structurally rearranged, initially clean (001) face of monoclinic HfO2 that has adsorbed 8.5 HBr molecules per square nanometer, surface area of 1.05 nm² per cell by r²SCAN+rVV10 (remark: a rebuilt layer, which a real surface needn't reach) → shift of the vacuum level from the unmodified surface (against the potential deep in the slab) 0.70 eV
initially bare amorphous InGaZnO4 surface at an adsorbed HBr coverage of 7.7 nm⁻², surface area of 1.16 nm² per cell by r²SCAN+rVV10 (remark: a rebuilt layer, which a real surface needn't reach; one patch of a glass that a learned potential made) → shift of the vacuum level from the unmodified surface (against the potential deep in the slab) 0.90 eV
hydroxylated wurtzite ZnO(0001), with 5.6 bridging OH per nm², after adsorbing 7.4 HCl per nm², 1.08 nm² cell by r²SCAN+rVV10 (remark: a rebuilt layer, which a real surface needn't reach; the polar slab has an unscreened field) → shift of the vacuum level from the unmodified surface (against the potential deep in the slab) 2.58 eV
structurally rearranged amorphous SiO2 carrying free OH groups after adsorbing 2.8 HCl molecules per square nanometer, surface area of 1.45 nm² per cell by r²SCAN+rVV10 (remark: a rebuilt layer, which a real surface needn't reach; one patch of a glass that a learned potential made) → shift of the vacuum level from the unmodified surface (against the potential deep in the slab) 0.44 eV
4H-SiC(0001), with one H on each top Si atom, after adsorbing 2.0 H per nm², surface area of 0.98 nm² per cell by r²SCAN+rVV10 (remark: a rebuilt layer, which a real surface needn't reach; on the hexagonally stacked one of this polytype's two terraces; this method missed its lab check on level shifts) → shift of the vacuum level from the unmodified surface (against the potential deep in the slab) -0.07 eV
hydroxyl-terminated monoclinic-phase ZrO2(-111) carrying 4.5 bridging OH groups per nm², after 0.8 OH groups per nm² were each replaced by one F, surface area of 1.33 nm² per cell by HSE06//r²SCAN+rVV10 → shift of the vacuum level from the unmodified surface (against the potential deep in the slab) 0.34 eV
initially bare InP(110), after adsorbing 6.1 HBr per nm², 1.47 nm² cell by rev-vdW-DF2//r²SCAN+rVV10 (remark: a rebuilt layer, which a real surface needn't reach; r2SCAN+rVV10 missed its lab check on level shifts) → shift of the vacuum level from the unmodified surface (against the potential deep in the slab) 1.48 eV
β-Si3N4(0001) (6.0 NH2/nm², 6.0 NH/nm²) after uptake of 5.3 HCl/nm², surface area of 1.50 nm² per cell by HSE06//r²SCAN+rVV10 → shift of the vacuum level from the unmodified surface (against the potential deep in the slab) 1.50 eV
a rearranged form of bare β-Ga2O3(010), after adsorbing 2.9 HF per nm², 1.37 nm² cell by RPBE//r²SCAN+rVV10 (remark: a rebuilt layer, which a real surface needn't reach) → shift of the vacuum level from the unmodified surface (against the potential deep in the slab) -1.28 eV
a rearranged form of amorphous Al2O3 with F, after adsorbing 0.9 HF per nm², 1.11 nm² cell by RPBE//r²SCAN+rVV10 (remark: a rebuilt layer, which a real surface needn't reach; one patch of a glass that a learned potential made) → shift of the vacuum level from the unmodified surface (against the potential deep in the slab) 0.04 eV
initially clean anatase TiO2(101) after adsorption of 0.9 HF/nm², surface area of 1.16 nm² per cell by RPBE//r²SCAN+rVV10 → shift of the vacuum level from the unmodified surface (against the potential deep in the slab) 0.10 eV
hydroxylated bixbyite In2O3(111), with 3.4 bridging OH per nm², after adsorbing 0.6 HCl per nm², 1.78 nm² cell by rev-vdW-DF2//r²SCAN+rVV10 (remark: a rebuilt layer, which a real surface needn't reach) → shift of the vacuum level from the unmodified surface (against the potential deep in the slab) 0.35 eV
Si(100)-(2×1), with one H on each dimer atom, after replacing 5.1 H per nm² by Cl, 1.18 nm² cell by r²SCAN+rVV10 (remark: this method missed its lab check on level shifts) → shift of the vacuum level from the unmodified surface (against the potential deep in the slab) 0.90 eV
initially clean AlN(10-10) with 2.2 nm⁻² of N replaced, each by 3 Br, surface area of 0.93 nm² per cell by RPBE//r²SCAN+rVV10 → shift of the vacuum level from the unmodified surface (against the potential deep in the slab) 1.35 eV
clean C(100)-(2×1) surface of diamond, with symmetric dimers, after uptake of 7.9 F atoms/nm², surface area of 1.01 nm² per cell by r²SCAN+rVV10 (remark: r2SCAN+rVV10's magnetism here may be an artefact; this method missed its lab check on level shifts) → shift of the vacuum level from the unmodified surface (against the potential deep in the slab) 1.01 eV
Ge(100) slab with O surface coverage of 6.3 atoms per square nanometre, built from the bare p(2×2) surface with buckled dimers, surface area of 1.28 nm² per cell by HSE06//r²SCAN+rVV10 (remark: a rebuilt layer, which a real surface needn't reach; r2SCAN+rVV10 missed its lab check on level shifts) → shift of the vacuum level from the unmodified surface (against the potential deep in the slab) 0.50 eV
F/GaN(10-10) with 2.0 F atoms nm⁻² adsorbed on the originally clean surface, surface area of 0.99 nm² per cell by rev-vdW-DF2//r²SCAN+rVV10 → shift of the vacuum level from the unmodified surface (against the potential deep in the slab) 1.27 eV
initially bare MgO(100), after adsorbing 8.5 HF per nm², 1.41 nm² cell by rev-vdW-DF2//r²SCAN+rVV10 (remark: a rebuilt layer, which a real surface needn't reach) → shift of the vacuum level from the unmodified surface (against the potential deep in the slab) -0.05 eV
Si0.5Ge0.5(100), with OH on each dimer's Si and H on its Ge, on alternate sides of the row, after replacing 0.8 OH per nm² by F, surface area of 1.23 nm² per cell by r²SCAN+rVV10 (remark: one random arrangement of the alloy; this method missed its lab check on level shifts) → shift of the vacuum level from the unmodified surface (against the potential deep in the slab) 0.22 eV